Ta solute at the (11-21)[1-100] symmetrical tilt grain boundary in hcp Ru, one solute per 0.84 nm² of boundary area
functional: DFT-r2SCAN
remark: not checked against measurements; the host has moments that may be an artifact
solute energy at the most stable free-surface site on either side of the fracture, relative to substitutional solution in bulk Ru (negative = segregates): -0.48 eV

amorphous HfO2 film surface with an areal OH density of 6.7/nm², reaction [C6H6N]* + HfCp(NMe2)3 → NMe2* + [C6H6N]Hf(C5H5)(NMe2)2 (HfCp(NMe2)3 = (cyclopentadienyl)tris(dimethylamido)hafnium) at a full inhibitor layer of aniline (bound by aniline + OH* → C6H6N* + H2O; 4.2 per nm²), 1.19 nm² supercell
functional: optB88-vdW//r2SCAN+rVV10
remark: not checked against measurements; from a constrained structure, not a true saddle; one patch of a glass that a learned potential made
ΔE‡ relative to the separated reactants: 2.53 eV
activation barrier from the adsorbed state: 3.49 eV

gas-phase reaction Ru(acac)3 → Ru(acac)2 + acac, acac: acetylacetonate
functional: PBE0-D3(BJ)
remark: not checked against measurements
ΔH_r(T = 298 K): 303.7 kJ mol⁻¹
ΔS_rxn (298 K, 1 bar): 223 J/(mol K)

(101) surface of α-cristobalite SiO2 with a single-silanol density of 4.9 nm⁻², surface O atom (bonded to Si, and to Zr of the adsorbate; 0.1 Å above the adsorbate-free surface's top heavy atom) beside reacted ZrCp(NMe2)3 (turned into C11H24N3Zr (with H from the slab, on O)), adsorbate coverage of 0.61 per nm²
functional: r2SCAN ΔSCF on r2SCAN+rVV10 geometries
remark: its lab check passed, but had no case like this; other products may be lower
O 1s core-level binding energy (CLBE, from the surface's pre-adsorption vacuum level, aligned to one measured peak): 536.13 eV
E_B(O 1s) − E_B(substrate O 1s): -1.84 eV
O 1s XPS shift due to initial-state effects, measured from the substrate's own peak: -1.04 eV
final-state term of ΔE_B(O 1s) relative to the substrate peak: -0.80 eV

monoclinic InGaZnO4 (space group P2/m, no. 10), vacancy–vacancy defect pair (V_O–V_In), Ga and Zn ordered in rows, charge 0, spin 1/2, on the In site with 6 O at a mean 2.19 Å and the O site with 3 In and 1 Zn at a mean 2.12 Å, about Cs symmetry, nucleus: Ga with 5 O at 1.87 to 2.17 Å, 4.81 Å from the atom with the most spin, mean of 2 alike
functional: DD-PBE0 on HSE06 geometries
remark: the isotropic part lacks core polarization
Fermi contact term for ⁶⁹Ga: -2.99 MHz
b(⁶⁹Ga) (axial hf term, A∥ = a + 2b): 0.21 MHz

Ir (space group Fm-3m), under a constant hydrostatic tension of 2 GPa, in tension along [111], other stresses relaxed, stress and strain counted from the hydrostatic state
functional: DFT-r2SCAN
transverse strain along [1-10] at 1% tensile strain: -0.2 %
transverse strain along [1-10] at 2.5% tensile strain: -0.5 %
transverse strain along [1-10] at 5% tensile strain: -0.9 %

cubic GaAs (space group F-43m, no. 216), extrinsic-type stacking fault on the (111) plane
functional: PBEsol on r2SCAN geometries
remark: not checked against measurements
planar fault energy: 46.2 mJ/m²

2% biaxially compressed free-standing ML 2H-WSe2 containing one Re_W defect
functional: DFT-HSE06
most stable charge state for E_F at midgap: 1 e
upper end of the range of stable charges: 1 e
minimum stable charge state: -1 e

ZrAl (space group Cmcm), Zr on Al's site paired with interstitial Al, lowest such form found
functional: DFT-r2SCAN
point-defect relaxation volume from a 96-site supercell calculation: 27.7 Å3

a free-standing (110) film of 6 cation layers cut from tetragonal (P42/nmc) ZrO2, indexed on a 3.6 × 3.6 × 5.2 Å cell, with 1 HF taken up on each face per 26 Å² cell
functional: one-shot HSE06 on r2SCAN+rVV10 orbitals and geometries
remark: not checked against measurements; it may have no barrier to the lower form; only metastable
E_surf (mean of both faces, relative to the crystal and free HF at 0 K): 0.49 J m⁻²
E_form from bulk monoclinic P21/c and free molecular HF at 0 K: 232.6 meV per cation
average adsorption energy E_ads per HF molecule, referenced to the clean slab (negative if favourable): -2.131 eV

an isolated pair of neutral Mg and Ni atoms, lowest electronic state found, classical scattering by the repulsive part of the potential, by centre-of-mass energy
functional: scalar-relativistic MP2
remark: not checked against measurements; less sure, as one determinant describes the pair poorly; far from CCSD(T), as second order isn't enough
elastic momentum-transfer cross section Q_m at 100 eV: 2.78 Å²
elastic momentum-transfer cross section Q_m at 300 eV: 1.65 Å²
elastic momentum-transfer cross section Q_m at 1000 eV: 0.781 Å²
elastic momentum-transfer cross section Q_m at 3000 eV: 0.359 Å²

gaseous Si(CF3)F2, name: difluoro(trifluoromethyl)silicon
functional: ωB97X-D3(BJ)
energy of zero-point vibrations: 0.544 eV
lowest harmonic vibrational frequency: 48 cm⁻¹
largest harmonic wavenumber: 1206 cm⁻¹

EtCOOH adsorbed on bare C54-TiSi2(001), intact molecule, surface coverage 0.64 nm^-2
functional: r2SCAN+rVV10
remark: not checked against measurements; the thin slab distorts; the surface is metastable, as it has a lower form; a bond of the surface opens
adsorption energy E_ads (negative = exothermic): -2.21 eV

adlayer of atomic Si on Mo/Si-terminated tetragonal MoSi2(110), surface cell area 1.25 nm²
functional: r2SCAN+rVV10//rev-vdW-DF2
remark: not checked against measurements
adlayer formation energy per adsorbate at 0.8/nm², with gaseous SiH4 and H2 as reference states: -0.49 eV
adlayer formation energy per adsorbate at 2.4/nm², with gaseous SiH4 and H2 as reference states: -0.51 eV
adlayer formation energy per adsorbate at 11.2/nm², with gaseous SiH4 and H2 as reference states: -0.35 eV
adlayer formation energy per adsorbate at 13.6/nm², with gaseous SiH4 and H2 as reference states: -0.34 eV

amorphous 10:1:1 indium-gallium-zinc oxide, O atom (bonded to 4 In; 3.14 Å from the defect) at an O vacancy (charge +2; the missing O was bonded to 4 In; nearest metals In at 2.3 Å, In at 2.4 Å, In at 2.4 Å, In at 2.8 Å and In at 3.4 Å)
functional: DFT-r2SCAN
remark: not checked against measurements; a learned potential made the glass; without the cell's charged background, about 0.2 eV higher per unit of positive charge; with the core hole its sign may differ
initial-state oxygen 1s core-electron binding energy minus its mean value in the film without defects: 0.51 eV
change in the atom's initial-state O 1s binding energy on introducing the defect: 0.11 eV

gas-phase reaction AgCl(py) → AgCl + pyridine, py: pyridine
functional: ωB97M-V//PBE0-D3(BJ)
remark: not checked against measurements
bond dissociation enthalpy (BDE) at 298 K: 123.9 kJ mol⁻¹
Gibbs free energy change of the reaction at 298 K and 1 bar: 80 kJ mol⁻¹
Gibbs free energy change of the reaction at 500 K and 1 bar: 48 kJ mol⁻¹
Gibbs free energy change of the reaction at 700 K and 1 bar: 17 kJ mol⁻¹

interstitial fluorine in an a-Al2O3 stack contacted on both sides by TaN(001) electrodes, with an O excess of 4.8 nm⁻², 2.0 Å from the outermost electrode layer at interface 1, areal density 8.0×10¹³ cm⁻²
functional: DFT-HSE06
remark: one site in one model
number of electrons transferred from the defect to the electrode (Bader): -0.68
QTAIM atomic charge of F: -0.87 e

cubic NiAl (space group Pm-3m, no. 221), titanium on an aluminum site at an antiphase domain boundary lying on (110), 1/2[1-11] translation, with the structure then moved off ideal parallel to the fault plane
functional: RPBE on r2SCAN geometries
remark: not checked against measurements
E_seg at the site nearest the fault plane, negative for binding: -0.091 eV

gas-phase protolysis RhCp(CO)2 + HI → RhI(CO)2 + CpH
functional: r2SCAN-D4//ωB97X-D3(BJ)
remark: the same calculation in ωB97M-V missed its lab check on transition metals' reaction enthalpies
ΔH_r(T = 298 K): 70.7 kJ mol⁻¹

surface reaction CHNH2_ads → NH2_ads + CH_ads at the Al/Co-terminated (110) surface of CoAl
functional: harmonic transition-state theory on r2SCAN+rVV10//rev-vdW-DF2
remark: the same calculation in rev-vdW-DF2 missed its lab check on barriers; the slab's lower magnetic state isn't used
log10 of the forward rate constant in s⁻¹ at 200 °C: 6.9
log10 of the forward rate constant in s⁻¹ at 300 °C: 8.1
log10 of the forward rate constant in s⁻¹ at 400 °C: 9.0
log10 of the backward rate constant in site⁻¹ s⁻¹ at 300 °C and unit coverages: 1.2

Br atom transfer from adsorbed SiHBr3 to the Si-terminated TaSi2(10-12) surface, leaving SiHBr2*
functional: RPBE//rev-vdW-DF2
remark: not checked against measurements
ΔE_r (each adsorbed species calculated separately): -0.76 eV

the gas-phase dissociative electron attachment e⁻ + SbCl4 → SbCl3 + Cl⁻
functional: PBE0-D3(BJ)//ωB97X-D3(BJ)
remark: not checked against measurements
thermodynamic energy threshold E_thr at 0 K: -2.50 eV

α-Al2O3 (space group R-3c, no. 167), vacancy–N defect pair (V_Al–N_O), charge -3, spin 1/2, about C1 symmetry, nucleus: O with 4 Al at 1.84 to 1.99 Å, 2.62 Å from the atom with the most spin
functional: DFT-HSE06
p-orbital spin population in the atom's PAW sphere: 0.030 electrons

AlAs (space group F-43m), perfect 60° dislocation, Burgers vector 1/2⟨110⟩, line along ⟨110⟩, glide plane (111), core structure: glide set, with a 5/7 ring and a single period, dipole array with cores 20 Å apart
functional: HSE06 on r2SCAN geometries
remark: this method missed its lab check
highest occupied level relative to the bulk VBM, over both cores (bulk band gap 2.09 eV): 0.43 eV
E_LUMO − E_VBM(bulk), lowest over both cores (bulk E_g = 2.09 eV): 1.65 eV